Simulation summary

Compound; Space group; Theory; net magnetic moment μ [μ_B/atom]
Sn₂BaSb₂; No. 194; r2SCAN+rVV10; 0.00
CoMn₃Sb₅; No. 194; r2SCAN+rVV10; 1.39
PdSnGe; P4/nmm; r²SCAN; 0.00
TaHf₂C; No. 11; r²SCAN; 0.00
Na₂Mg₆C₇O₂₁; No. 150; HSE; 0.00
ScNaK₂O₃; No. 67; r²SCAN; 0.00
TaLaNaRbO₅; No. 129; r2SCANh; 0.00
SrO; No. 160; r2SCANh; 0.00